{"formula": "interface between a-B0.6Sc0.4O1.5 and GaN", "xc": "r²SCAN", "remark": "a learned potential made the glass", "dielectric film density [g/cm3]": 2.461, "optical dielectric constant of the insulator": 2.789}
{"formula": "tetragonal CuMnAs (100) on a hexagonal BN (0001) substrate", "xc": "r2SCAN+rVV10 with HSE06 band edges", "remark": "this method failed a lab check: a barrier's change between two metals on one substrate", "n-SBH [eV]": 2.43, "p-SBH [eV]": 3.09}
{"formula": "InAs (001) with a Ta overlayer", "xc": "r²SCAN", "interface energy [J m⁻²]": -0.21}
{"formula": "Si (111) with a C49-TiSi2 overlayer, with interfacial Ir", "xc": "r2SCAN with HSE06 band edges", "remark": "this method failed its lab check", "n-SBH [eV]": 0.63, "p-SBH [eV]": 0.49}
{"formula": "cubic YPt3 (111) on trigonal SnS2 (0001)", "xc": "r2SCAN+rVV10", "remark": "this method failed a lab check: work of separation", "interface separation energy [J m⁻²]": 1.39}
{"formula": "rhombohedral Bi (01-12) on rhombohedral ScAlCO (01-12)", "xc": "r2SCAN+rVV10", "remark": "this method failed a lab check: work of separation", "interface separation energy [J m⁻²]": 0.70}
{"formula": "GaZr on amorphous HfO2", "xc": "r2SCAN with HSE06 band edges", "remark": "a learned potential made the glass; doubtful", "p-SBH [eV]": 4.256}
{"formula": "Si (001) with a ScSi overlayer, with interfacial Se", "xc": "r2SCAN with HSE06 band edges", "remark": "this method failed its lab check", "n-SBH [eV]": 0.28, "p-SBH [eV]": 0.84}
{"formula": "CsCl-type PrHg (111) on monoclinic MoO2 (010)", "xc": "r2SCAN+rVV10", "interface separation energy [J m⁻²]": 2.97, "shortest nearest-neighbour distance across the interface [Å]": 2.31, "work function difference (PrHg minus MoO2) [eV]": -3.44}
{"formula": "hexagonal BN (0001) on tetragonal WSi2 (110)", "xc": "r2SCAN+rVV10", "remark": "an idealized interface; this method failed its lab check", "inverse interface capacitance with both electronic and lattice screening [m²/F]": -3.9, "relaxed-ion equivalent oxide thickness change ΔEOT [Å]": -1.4}
{"formula": "cubic ScNiSb (110)/orthorhombic Zn2SnO4 (010) [spinel (110)] heterojunction", "xc": "r2SCAN+rVV10 with HSE06 band edges", "valence band offset of ScNiSb with respect to Zn2SnO4 [eV]": 3.02, "conduction band offset of ScNiSb with respect to Zn2SnO4 [eV]": 0.57}
{"formula": "P-1 Ca2V2O7(001) on I-42m Ag2ZnSnS4(110)", "xc": "r2SCAN+rVV10", "interface separation energy [J m⁻²]": 0.48, "shortest nearest-neighbour distance across the interface [Å]": 2.00, "interface dipole potential step ΔV [eV]": -0.31}